## Rb2SnZn2Te4 (C2/m), (010) surface, 6.7 Å film
DFT (PBEsol) results
E_vac − E_CBM: 2.11 eV

## AlB2N2P (I-4m2), (100) surface, 8.9 Å film
r2SCAN+D3(BJ)-ATM results
E_vac − E_CBM: 3.70 eV